Crystal  Symmetry  Method  Remark  Result
La8P3NTe4  R-3m, No. 166  r2SCAN+rVV10  -  formation energy from the elements -1.81 eV atom⁻¹
Sc4HfIn5  P4/mmm, No. 123  DFT (r2SCAN)  -  electron occupation of the 3d subshell per scandium atom 1.9; mean energy of the filled scandium 3d states measured from the Fermi level -1.42 eV; electron occupation of the 5d subshell per hafnium atom 3.1; mean energy of the filled hafnium 5d states measured from the Fermi level -1.78 eV; electron occupation of the 5s subshell per indium atom 1.1; mean energy of the filled indium 5s states measured from the Fermi level -6.01 eV
La3BeCrS7  P6_3, No. 173  DFT (r2SCAN)  -  spacing between the uppermost valence band and the next one of like spin 0.03 eV
BaGeB2S6  P1, No. 1  DFT (r2SCAN)  -  abs(CQ) for Ge 12.8 MHz; highest pure quadrupole resonance frequency of germanium 1.98 MHz
Cs2Rb3F6  C2/m, No. 12  DFT (r2SCAN)  -  formation energy from the elements -2.56 eV atom⁻¹
ferroelectric CsH2AsO4  -  DFT (r2SCAN)  -  Bader partial charge averaged over Cs sites 0.91 e; Bader partial charge averaged over H sites 0.66 e; Bader partial charge averaged over As sites 2.81 e; Bader partial charge averaged over O sites -1.26 e
Mg4ZnGa  P4/mmm  DFT (r2SCAN)  -  shear modulus G 19.8 GPa; E 52.3 GPa; Poisson's ratio ν 0.32; D_calc 3.28 g/cc; B 47.9 GPa; universal anisotropy factor AU 2.6
NaHg2AlF8  C2/m, No. 12  DFT (r2SCAN)  -  r²SCAN energy gap without spin-orbit interaction 2.78 eV
Rb3Tl3ZnCl8  R-3m  r2SCAN+rVV10  -  nearest-neighbour bond length d(Zn–Cl) 2.51 Å; nearest-neighbour bond length d(Tl–Cl) 3.15 Å; nearest-neighbour bond length d(Rb–Cl) 3.18 Å
V4C3As  P63/mmc  DFT (r2SCAN)  -  electron occupation of the 3d subshell per vanadium atom 3.8; mean energy of the filled vanadium 3d states measured from the Fermi level -3.26 eV; electron occupation of the 2p subshell per carbon atom 3.3; mean energy of the filled carbon 2p states measured from the Fermi level -4.51 eV; electron occupation of the 4s subshell per arsenic atom 1.6; mean energy of the filled arsenic 4s states measured from the Fermi level -12.02 eV
Sc3Hf4N8  C2/m  DFT (r2SCAN)  -  volume-normalized absorption cross section of a small nanosphere in water (400–700 nm) 5.1 μm²/μm³; volume-normalized absorption cross section of a small nanosphere in water (700–1350 nm) 19 μm²/μm³
Ca2Au3Zn4Al  P-4m2, No. 115  DFT (r2SCAN)  metallic, and in good metals electrons carry most of the heat  K/G 4.27; longitudinal acoustic velocity 3.52 km s⁻¹; S-wave velocity VS 1.49 km s⁻¹; mean sound velocity vm 1.68 km s⁻¹; θD 186 K; κL,min 0.50 W/m·K